formula  space group  case  method  remark  result
Cs3Rb2CuSb2  R-3m, no. 166  neutral vacant Cs site (Va_{Cs}) (next to 4 Cs, 3 Cu, 4 Rb and 3 Sb), 32-atom supercell  PBEsol+D3  doubtful: the moment doesn't fit the electron count, so bands are partly filled on this k-mesh  total spin magnetic moment of the cell 0.828 Bohr magnetons; maximum site-projected spin moment 0.112 Bohr magnetons
full-Heusler Ba2AuSb  -  neutral Au-on-Sb antisite (Au_{Sb}), 32-atom supercell  HSE06  doubtful  total spin magnetic moment of the cell 2 Bohr magnetons
Sr3Cd2P4  C2/m, no. 12  Si on the P site (Si_{P}) (8-fold site), 1 out of 16  LDA  doubtful  total spin magnetic moment of the cell 0.001 Bohr magnetons; maximum site-projected spin moment 0.000 Bohr magnetons
Zn3V2O8  Cmce  Te substituting for V, 1 in 4  PBEsol  -  total spin magnetic moment of the cell 1 Bohr magnetons; maximum site-projected spin moment 0.261 Bohr magnetons
YScTi2O7  C2, no. 5  N on the O site (N_{O}) (site 3 of 4), 4.76% N-doped  PBEsol  -  total spin magnetic moment of the cell 1 Bohr magnetons; maximum site-projected spin moment 0.512 Bohr magnetons
K3B6O10Cl  R3m, no. 160  neutral vacant K site (Va_{K}), 60-atom supercell  DD-RSH-CAM  doubtful  total spin magnetic moment of the cell 1 Bohr magnetons
CoCNO2H5Cl2  C2/c  neutral O vacancy, 48-atom cell  r2SCAN  -  total spin magnetic moment of the cell 10 Bohr magnetons; maximum site-projected spin moment 2.606 Bohr magnetons
NaMn3O6  C2/m, no. 12  P on the O site (P_{O}) (site 1 of 2), 1 out of 18  r2SCAN  -  total spin magnetic moment of the cell 25 Bohr magnetons; maximum site-projected spin moment 2.790 Bohr magnetons
Sn2GeS2Se4  C2/m, no. 12  Bi on the Sn site (Bi_{Sn}), 1 out of 6  HSE06+D3(BJ)  doubtful  total spin magnetic moment of the cell 0.000 Bohr magnetons; maximum site-projected spin moment 0.000 Bohr magnetons
LiH2OCl  Pmma, no. 51  N on the O site (N_{O}), 1 out of 8  r2SCAN+rVV10  -  total spin magnetic moment of the cell 1 Bohr magnetons; maximum site-projected spin moment 0.306 Bohr magnetons
Ga2AlBN4  P-42m  neutral N vacancy, 32-atom cell  r2SCAN+D4  -  total spin magnetic moment of the cell 1 Bohr magnetons; maximum site-projected spin moment 0.169 Bohr magnetons
ordered W0.25Mo0.75  Fm-3m, no. 225  Fe on the Mo site (Fe_{Mo}) (next to 8 Mo), 1 out of 24  SCAN+rVV10  doubtful: the moment doesn't fit the electron count, so bands are partly filled on this k-mesh  total spin magnetic moment of the cell 3.047 Bohr magnetons; maximum site-projected spin moment 2.985 Bohr magnetons
Rb2Sb2Al2O7  P-3m1, no. 164  N on the O site (N_{O}) (5-fold site), 1 out of 14  TASK  -  total spin magnetic moment of the cell 1.003 Bohr magnetons; maximum site-projected spin moment 0.635 Bohr magnetons
KN2O2SF5  P21/m  Cl substituting for O (2-fold site), 1 in 8  r2SCAN+rVV10  -  total spin magnetic moment of the cell 1 Bohr magnetons; maximum site-projected spin moment 0.309 Bohr magnetons
CdZn5S2Se4  P1, no. 1  Fe on the Zn site (Fe_{Zn}) (site 5 of 5), 1 out of 10  r2SCAN  -  total spin magnetic moment of the cell 4.001 Bohr magnetons; maximum site-projected spin moment 3.456 Bohr magnetons
monoclinic CaGe2O5  -  Cr on the Ge site (Cr_{Ge}) (6-fold site), 1 out of 8  r2SCAN+rVV10  -  total spin magnetic moment of the cell 2 Bohr magnetons; maximum site-projected spin moment 1.778 Bohr magnetons
SnH2F2  P2_1, no. 4  In on the Sn site (In_{Sn}), 1 out of 6  rVV10  -  total spin magnetic moment of the cell 1 Bohr magnetons
Ba2LuBiO6  R-3, no. 148  Sn on the Bi site (Sn_{Bi}), 1 out of 4  mTASK  -  total spin magnetic moment of the cell 1 Bohr magnetons; maximum site-projected spin moment 0.116 Bohr magnetons
Y2ScAlO6  C2/m  Cl substituting for O (3-fold site), 1 in 36  r2SCAN+D3(BJ)-ATM  -  total spin magnetic moment of the cell 1 Bohr magnetons; maximum site-projected spin moment 0.099 Bohr magnetons
Ca2Ga2O5  Ima2, no. 46  Co on the Ga site (Co_{Ga}) (4-fold site), 12.5% Co-doped  PBEsol+U  -  total spin magnetic moment of the cell 4 Bohr magnetons; maximum site-projected spin moment 2.912 Bohr magnetons
B3 ZnO  -  Ni on the Zn site (Ni_{Zn}), 1 out of 27  PBEsol  -  total spin magnetic moment of the cell 2.074 Bohr magnetons; maximum site-projected spin moment 1.528 Bohr magnetons
LaCuO3  Ama2, no. 40  Ca on the La site (Ca_{La}), 1 out of 8  BEEF-vdW  -  total spin magnetic moment of the cell 0.999 Bohr magnetons; maximum site-projected spin moment 0.291 Bohr magnetons
NiAs-type MgTe  -  Ge on the Te site (Ge_{Te}), 1 out of 24  LDA  -  total spin magnetic moment of the cell 1.987 Bohr magnetons; maximum site-projected spin moment 0.435 Bohr magnetons
Ba2GaAsO  P-1  neutral As vacancy, 30-atom cell  r2SCAN  -  total spin magnetic moment of the cell 1 Bohr magnetons; maximum site-projected spin moment 0.029 Bohr magnetons
Li2BaMnV2O8  P-3  neutral O vacancy (5-fold site), 42-atom cell  LDA  -  total spin magnetic moment of the cell 15 Bohr magnetons; maximum site-projected spin moment 4.228 Bohr magnetons
ZnP2O4H4  Pmma, no. 51  neutral vacant H site (Va_{H}) (site 1 of 2), 44-atom supercell  r2SCAN+D3(BJ)  -  total spin magnetic moment of the cell 1 Bohr magnetons; maximum site-projected spin moment 0.108 Bohr magnetons
Sr2FeTaO6  Fm-3m, no. 225  N on the O site (N_{O}), 1 out of 24  r2SCAN  not the ground state; doubtful: two programs disagree under PBEsol  total spin magnetic moment of the cell 19 Bohr magnetons
MnCu3Te4  P-43m, no. 215  neutral Cu-on-Mn antisite (Cu_{Mn}), 32-atom supercell  HSE06  doubtful  total spin magnetic moment of the cell 5.902 Bohr magnetons
CdInPS  R3m, no. 160  Au on the Cd site (Au_{Cd}), 1 out of 7  optB88-vdW  doubtful  total spin magnetic moment of the cell 0.249 Bohr magnetons; maximum site-projected spin moment 0.045 Bohr magnetons
SiO2  P212121  Pt substituting for Si (site 1 of 2), 12.5% Pt  r2SCAN-L  -  total spin magnetic moment of the cell 2 Bohr magnetons; maximum site-projected spin moment 0.873 Bohr magnetons
PdSe6Br2  P-1  neutral Br vacancy, 27-atom cell  r2SCAN+D3(BJ)-ATM  -  total spin magnetic moment of the cell 1 Bohr magnetons; maximum site-projected spin moment 0.486 Bohr magnetons
Fe4CoAl5  P4/mmm  Au substituting for Co, 1 in 4  BEEF-vdW  doubtful  total spin magnetic moment of the cell 9.09 Bohr magnetons